DFT-r2SCAN gives Rh2VSn (I4/mmm) a B_0 of 192 GPa.
DFT-r2SCAN gives the (1-10) surface of LiSr3Pd (P-1) a work function of 2.67 eV.
DFT-r2SCAN gives Ti5TaC3 (C2/m) a density ρ of 6.34 g/cm^3, a cohesive energy of 6.74 eV/atom and a DOS(E_F) of 0.53 per eV per atom.
DFT-r2SCAN predicts that the (131) face of ordered Hf0.5Ti1.5Si (Fmm2) has a surface energy per unit area of 2.26 J/m2.
r²SCAN+U gives Ge2MoO6 (C2/c) a shear elastic modulus of 50 GPa and an E-modulus of 125 GPa.
DFT-r2SCAN gives the (11-20) surface of W7Mo (R-3m) a surface energy per unit area of 3.46 J/m2.
DFT-HSE06 predicts that melilite-type Ba2ZnGe2OS6 has a calculated min. direct gap of 3.36 eV and a calculated band gap with SOC of 3.33 eV.
r²SCAN+rVV10 gives sodium metagermanate (Cmc2_1) a magnetization M of 0.00 Bohr magnetons per atom.
the RPA on parting layers (on PBEsol's orbitals, with r²SCAN+rVV10's spacing and relaxation) gives cadmium fluorosulfate (P-3) an exfoliation energy in the random phase approximation of 7.0 meV Å⁻².
DFT-HSE06 gives lithium scandium double tungstate (C2/c) a calculated band-gap energy of 4.89 eV.
DFT-r2SCAN predicts that Y2Pd5Au5 (C2/m) has a B_0 of 139 GPa.
DFT-r2SCAN gives CaPd2Si2 (I4/mmm) a B_0 of 115 GPa.